Simulation summary

| compound | space group | system | theory | remark | result |
|---|---|---|---|---|---|
| C2H6 adsorbed on the hydroxylated bixbyite Y2O3 (111) surface (3.1 bridging OH nm⁻²) | - | molecular adsorption, coverage 0.52 nm⁻² | rev-vdW-DF2//r2SCAN+rVV10 | not checked against measurements | ΔE_ads (negative means binding) -0.32 eV |
| Cu2O(100) with 5.6 bridging OH per nm² (a model of copper's native oxide), carrying the product of RuCp2 → C10H9Ru* + H* (by C-H scission, and then H2O leaves to the gas, taking the surface's OH with it) | - | reaction Ru(C5H5)(C5H4)* + H2 → RuH(C5H4)* + CpH, 1.43 nm² cell, gas at 10 Pa | transition-state theory on r2SCAN+rVV10 | not checked against measurements; the precursor's own reaction is doubtful | Arrhenius Ea of the reaction from the adsorbed state at 250 °C 1.61 eV; log10 of the pre-exponential factor for the reaction from the adsorbed state in s⁻¹ at 250 °C 11.0; base-10 logarithm of the unimolecular rate constant from the adsorbed state in s⁻¹ at 250 °C -4.5; log10 of the reverse rate constant in s⁻¹ at 250 °C 11.2; Arrhenius activation energy for product desorption into the gas phase at 250 °C 1.10 eV; log₁₀ of the Arrhenius prefactor for desorption of the gaseous reaction product, in s⁻¹, at 250 °C 17.9 |
| hexagonal LuNiAl | P-62m | structure optimized with r2SCAN | PBEsol + Boltzmann transport with a constant mean free path | the same calculation in r2SCAN missed its lab check; so anisotropic that a polycrystal's value can lie far from the mean | 295 K Hall concentration (unsigned, from the mean Hall coefficient) 4.87 ×10²² cm⁻³; ratio of Hall mobility to mean free path (in nm) at 295 K 1.05 cm²/(V s) |
| gas-phase dissociative electron attachment e⁻ + GeH(NMe2)2 → GeH(NMe2) + NMe2⁻ | - | - | PBE0-D3(BJ)//ωB97X-D3(BJ) | not checked against measurements | thermodynamic threshold (T = 0 K) 0.88 eV |
| SiGe:B (F-43m, [B] = 1.5×10²¹ cm⁻³, 6.25% of the Ge sublattice) | - | ordered alloy, periodic dopants in charge state q = 0, undoped lattice parameters from r2SCAN, w/o SOC | TASK on r2SCAN geometries | the same calculation in HSE06 missed its lab check | free-hole optical mass m_opt 0.326 m0; unscreened plasma energy ħω_p 2.49 eV |
| gas-phase reaction Sn(OEt)4 → Sn(OH)(OEt)3 + C2H4 | - | - | transition-state theory on ωB97M-V//PBE0-D3(BJ) | not checked against measurements | log10 of the HPL rate constant k∞ in s⁻¹ at 200 °C -14.1; log10 of the HPL rate constant k∞ in s⁻¹ at 300 °C -9.2; log10 of the HPL rate constant k∞ in s⁻¹ at 400 °C -5.6 |
| free-standing HfO2 slab (parent phase: polar orthorhombic Pca21, orientation: (100), cation layers: 6) | - | bulk P along [001], NH-substituted surfaces (2 O replaced per 25 Å² on each) | one-shot HSE06 on r2SCAN+rVV10 orbitals and geometries | not checked against measurements | surface energy per unit area (mean of both faces, relative to the crystal and free NH3 and H2O at 0 K) 2.81 J/m²; formation energy relative to bulk monoclinic P21/c and gas-phase NH3 and H2O at 0 K 810.2 meV per cation; total energy of the corresponding bulk phase relative to the bulk m-phase (P21/c) 71.9 meV per cation; reaction energy relative to the bare film per O replaced by NH, with NH3 consumed and H2O released (negative if favorable) 1.008 eV |
| the gas-phase reaction IrCl3 → IrCl2 + Cl | - | - | a collision-limit estimate on r2SCAN-D4//PBE0-D3(BJ) | not checked against measurements; spin-orbit coupling is treated only roughly | upper bound on log10(k∞/s⁻¹) at 200 °C -14.0; upper bound on log10(k∞/s⁻¹) at 300 °C -8.9; upper bound on log10(k∞/s⁻¹) at 400 °C -5.4 |
| Si(100)-(2×1), with one H on each dimer atom | - | etch step (*Si)2(*SiH)SiF + HF(g) + HF(g) → (*Si)2SiF2 + *SiH2 + HF(g) (HF breaking the Si-Si dimer bond, with a second HF as the proton's relay), 1.18 nm² cell | rev-vdW-DF2//r2SCAN+rVV10 | not checked against measurements; a better way to the gas may need less; other bonds change too; the product probably lies well above its usual form | E_des of the gaseous product 0.29 eV |
| cubic NiAl | Pm-3m | vacancy-assisted iron migration, substituting for Al, as a complex with a vacant Al site | PBEsol on r2SCAN geometries | the same calculation in r2SCAN missed its lab check | extrinsic diffusion activation energy (fixed vacancy concentration) 2.40 eV |
| an isolated pair of neutral Ge and Tc atoms | - | lowest electronic state found | scalar-relativistic r2SCAN | - | HOMO energy at 0.7 Å -4.00 eV; HOMO energy at 0.8 Å -4.00 eV; HOMO energy at 0.9 Å -3.94 eV; HOMO energy at 1 Å -3.89 eV; HOMO energy at 1.1 Å -3.90 eV; HOMO energy at 1.2 Å -3.78 eV |
| gaseous CrOBr | - | name: bromooxochromium | binary-encounter-Bethe (BEB) theory on Hartree-Fock orbitals with an ωB97M-V threshold | not checked against measurements; its ionization threshold is unsure; Hartree-Fock's electronic state may differ from DFT's | total electron impact ionisation cross-section at 70 eV 8.31 Å²; total electron impact ionisation cross-section at 100 eV 8.15 Å²; total electron impact ionisation cross-section at 200 eV 6.66 Å²; total electron impact ionisation cross-section at 500 eV 4.06 Å²; total electron impact ionisation cross-section at 1000 eV 2.51 Å² |
| InGaZnO4 in a low-density amorphous state at 5.24 g/cm³ | - | Ga atom (neighbours O at 1.83, 1.84 and 1.85 Å; H at 1.52 Å; nearest metal Ga at 2.97 Å; 1.52 Å from the defect) at an O vacancy holding one H (charge -1; as H on metal; the missing O was bonded to 1 In, 2 Ga and 1 Zn; nearest metals Zn at 1.6 Å, In at 2.0 Å, Ga at 2.3 Å, In at 3.2 Å and Ga at 3.4 Å) | r2SCAN | not checked against measurements; a learned potential made the glass; it may ionize in a larger cell; metals trap two of the electrons, and in HSE06 such forms are almost never as stable as charge +1; without the cell's charged background, about 0.2 eV higher per unit of positive charge; with the core hole its sign may differ | initial-state Ga 1s core-level shift (CLS) from the mean Ga binding energy in the defect-free film -0.26 eV; change in the atom's initial-state Ga 1s binding energy on introducing the defect -0.35 eV |
| methylated amorphous SiO2 (a model of SiOCH), with 2.8 Si-CH3 and 1.4 OH per nm², carrying the product of O-H* + Ru(cymene)(chd) → O-Ru(cymene)(chd·H)* | - | reaction Ru(cymene)(chd·H)* + H2 → RuH(cymene)(chd·H)* + H* (with that H on an atom that held the fragment), lateral cell area 1.45 nm², under 10 Pa of gas | transition-state theory on ωB97M-V//r2SCAN+rVV10 | not checked against measurements; a by-product's leaving isn't counted; a lower path may exist; a product has no bond to the surface, and might desorb; one patch of a glass that a learned potential made; other bonds change too; the product can fall back, so it assumes a further step that takes 1 s; the slab may have a lower form; with estimated vibrations | common logarithm of the net per-site reaction rate in s⁻¹ at 150 °C, competition from other reactions ignored -10.0; common logarithm of the net per-site reaction rate in s⁻¹ at 250 °C, competition from other reactions ignored -7.4; common logarithm of the net per-site reaction rate in s⁻¹ at 350 °C, competition from other reactions ignored -6.4; common logarithm of the net per-site reaction rate in s⁻¹ at 450 °C, competition from other reactions ignored -6.9 |
| a-SiC:H with 42 at.% H (modeled as Si40C44H60) | - | one NH3 molecule, at the migration bottleneck of one glass model, centred 1.47 Å from the nearest atom before gas insertion, tightest contact 1.58 Å from guest H to host H | r2SCAN+rVV10 | not checked against measurements; the glass is a bond-switching model; a lower path may be missing | energy barrier for permeation from the gas phase to the highest saddle point on the most favourable path through the glass 1.81 eV; diffusion barrier (highest point on the lowest-barrier path through the glass, relative to the lowest-energy site) 1.85 eV; zero-point energy (ZPE) correction to the energy barrier for permeation 0.12 eV |
| HfO2/SiO2 (IL)/Si(001) | - | interstitial H (charge -1; 0.4 Å into the Si from the Si/SiO2 interface at the channel's upper face; nearest its centre are H at 0.0 Å, Si at 1.6 Å and O at 2.3 Å) in a stack | PBEsol on HSE06 geometries | atoms' shifts narrowly missed their lab check; one small model of the interface | initial-state Si 2p core-electron binding energy shift (ΔCEBE) induced by the defect on one atom lying 3.2 Å from its centre, the lower in value of 2 classes at that radius -0.38 eV; defect-induced ΔEB(Si 2p) (initial state, one atom 3.2 Å from the defect center, higher of 2 distinct values there) -0.24 eV; defect-induced initial-state O 1s CLS of a single atom at 3.3 Å from the centre of the defect -0.96 eV; defect-induced initial-state Si 2p CLS of a single atom at 3.4 Å from the centre of the defect -0.36 eV; initial-state Si 2p core-electron binding energy shift (ΔCEBE) induced by the defect on one atom lying 3.5 Å from its centre, the lower in value of 2 classes at that radius -0.60 eV; defect-induced ΔEB(Si 2p) (initial state, one atom 3.5 Å from the defect center, higher of 2 distinct values there) -0.23 eV |
| CoH(PF3)2 adsorbed on Al/Co-terminated CoAl(110) | - | - | rev-vdW-DF2 | this method missed its lab check; some starts fell apart, so it may be short-lived | formation energy taking Co(s), HF(g), PH3(g) and H2(g) as the reference states -5.14 eV |
| gas-phase reaction Si(NEtMe)4 → SiH(NEtMe)3 + MeN=CHMe | - | - | ωB97M(2)//PBE0-D3(BJ) | not checked against measurements | ΔH_rxn at 298 K 148.7 kJ mol⁻¹ |
| layered hexagonal (held flat) GaN with Ge on 12.5% of the cation sites and compensating vacancies on 4.17% of the cation sites | - | stress-free, one quasi-random Ga40Ge6N48 cell | HSE06 on r2SCAN+rVV10 geometries | not checked against measurements | energy referenced to the wurtzite polymorph 425.6 meV per formula unit |
| clean Co(0001) single-crystal surface | - | ordered monolayer of the carboxylic acid C5H10O2 (R-COOH → RCOO* + ½ H2, R = butyl), coverage 4.76 molecules nm⁻², 1 per surface cell | BEEF-vdW on rev-vdW-DF2 geometries | this kind of calculation missed its lab check; such changes were mostly too negative | work function shift ΔΦ on coating -1.41 eV |
| clean (110) facet of W | - | reaction Hf(NMe2)4 → Hf(NMe2)3* + NMe2* (Hf(NMe2)4 = tetrakis(dimethylamido)hafnium) at a full inhibitor layer of (diethylamino)trimethylsilane (bound by SiMe3(NEt2) → SiC7H18N* + ½ H2; 2.0 per nm²), lateral cell area 1.48 nm², under 10 Pa of gas | transition-state theory on r2SCAN+rVV10 | not checked against measurements; an unconfirmed saddle; other bonds change too; the inhibitors move aside, over an unknown barrier; the product can fall back, so it assumes a further step that takes 1 s; with estimated vibrations | common logarithm of the net per-site reaction rate in s⁻¹ at 150 °C, competition from other reactions ignored -28.8; common logarithm of the net per-site reaction rate in s⁻¹ at 250 °C, competition from other reactions ignored -27.0; common logarithm of the net per-site reaction rate in s⁻¹ at 350 °C, competition from other reactions ignored -25.8 |
| interstitial In atom in organosilicate glass (SiCOH) with one methyl per three Si atoms | - | net charge +1, Fermi energy at midgap, cell average over ground-state sites | r2SCAN+rVV10 on r2SCAN geometries | not checked against measurements; the glass is a bond-switching model | formation energy in the In-rich limit (bulk In reference) 0.70 eV; dissolution energy with respect to a free In atom -1.94 eV |
| gaseous SiCl2(NCO)⁻ | - | singlet, anion of: dichloro(isocyanato)silicon | ωB97X-D3(BJ) | - | zero-point energy correction 0.443 eV; smallest harmonic wavenumber 21 1/cm; maximum harmonic wavenumber ν̃_max 2356 1/cm |
| AlAs | F-43m | 30° Shockley partial, Burgers vector 1/6⟨112⟩, line along ⟨110⟩, glide plane (111), core structure: glide set, with its core atoms paired along the line, dipole array with cores 19 Å apart | dielectric-dependent r2SCAN hybrid on r2SCAN geometries | the same calculation in HSE06 missed its lab check | HOMO position above bulk Ev, both cores considered, bulk bandgap 2.35 eV 0.71 eV; LUMO energy above the bulk valence-band edge, both cores considered, with a bulk bandgap of 2.35 eV 1.96 eV |